First-principles data

| crystal | space group | case | functional | remark | result |
|---|---|---|---|---|---|
| Ba3Sc2F12 (barium scandium fluoride) | No. 127 | - | DFT-r2SCAN | - | static dielectric constant 10.8 |
| ordered MgTe0.2Se0.8 | No. 156 | - | r2SCAN+rVV10 and r2SCAN | - | mean electronic permittivity 4.43 |
| brownmillerite tetracalcium aluminoferrite | - | at T = 300 K | r2SCAN+U | - | cubic forces at classical thermal displacements percent of harmonic 15; four phonon percent of heat carrying phonons scattering 13; tunnelling percent of conductivity 29 |
| Ca2HfO4 (calcium hafnium oxide) | No. 61 | - | DFT-r2SCAN | - | highest phonon frequency 758 cm-1; mean phonon frequency 316 cm-1; Debye temperature of the mean phonon frequency 606 K; widest phonon gap 53 cm-1; zero point energy 58.7 meV/atom; isochoric specific heat at 298 K 0.437 J/(g K) |
| AgInSeS | No. 24 | - | r2SCAN + SOC | The undoped crystal's own electrons and holes change the coefficient by 10 μV/K or more up to 10¹⁸ per cm³ at 600 K and up to 10¹⁹ at 900 K, and the second set's often at heavier doping and lower temperature too. Those values, of which some even have their sign reversed, hang on the gap, and on giving electrons and holes the same relaxation time. r2SCAN usually makes a gap too narrow. HSE06 gives these bands a gap of 1.23 eV | undoped Seebeck coefficient with scattering by density of states (600 K) -530 μV/K; undoped Seebeck coefficient with scattering by density of states (900 K) -337 μV/K |
| GaCr3HfSe8 (gallium chromium hafnium selenide) | No. 160 | - | DFT-r2SCAN | - | highest phonon frequency 286 cm-1; highest longitudinal phonon frequency at gamma 286 cm-1; mean phonon frequency 169 cm-1; Debye temperature of the mean phonon frequency 323 K; widest phonon gap 7 cm-1; zero point energy 31.3 meV/atom |
| BaMg2Bi2 | P-3m1 | holes | HSE06 + SOC | - | Seebeck coefficient at 600 K (doping 1e+18 per cm³) 435 μV/K; Seebeck coefficient at 600 K (doping 1e+19 per cm³) 274 μV/K; Seebeck coefficient at 600 K (doping 1e+20 per cm³) 116 μV/K |
| gallium(III) sulfide | No. 109 | at T = 300 K | r2SCAN+rVV10 | - | lattice thermal conductivity (a) 5.7 W/(m K); lattice thermal conductivity (b) 5.7 W/(m K); lattice thermal conductivity (c) 4.7 W/(m K) |